hafnium zirconium sulfide HfZrS4, sheet by HSE06 hybrid DFT -> ionization potential 7.10 eV
In4PAsSb2 (space group P3m1), (11-20) surface plane, 6.6 Å thick film by r2SCAN meta-GGA -> ionization potential 5.23 eV
HBiSe2O6, sheet by r2SCAN+D3(BJ) (remark: doubtful) -> ionization potential 6.25 eV
rubidium cadmium oxide Rb2CdO2 (space group Pbcn), (001) surface plane, 9.4 Å thick film by HSE06 hybrid DFT -> ionization potential 3.94 eV
MgZrNi2Bi2 (space group I-42d), (110) surface, 8.7 Å film by HSE06 hybrid DFT -> ionization potential 4.01 eV
rubidium potassium rhodium chloride Rb2KRhCl6 (space group P-3m1), (11-20) surface plane, 10.5 Å thick film by r2SCAN+rVV10+SOC -> ionization potential 5.89 eV
Cs2VF4 (space group I4/mmm), (001) surface, 7.3 Å film by r2SCAN+D3(BJ)-ATM (remark: not the ground state) -> ionization potential 0.87 eV
CaMnCl6, neutral Ca vacancy in a sheet, 32-atom cell by r2SCAN meta-GGA (remark: doubtful: the cell isn't fully relaxed) -> ionization potential 7.83 eV
SrMgH4 (space group Cmc21), (010) surface, 6.6 Å film by r2SCAN meta-GGA -> ionization potential 5.54 eV
InAlS3 (space group C2/m), sheet, 2 layers by r2SCAN+D3(BJ)-ATM -> ionization potential 7.12 eV
CdHgSSe (space group Pmn2_1), (100) surface plane, 10.6 Å thick film by TPSS -> ionization potential 5.66 eV
cadmium sulfide CdS (space group P4_2/mnm), (101) surface plane, 10.7 Å thick film by HISS -> ionization potential 6.93 eV [measured: CdS (phase not stated): ionisation energy = 7.26 eV (photothreshold)]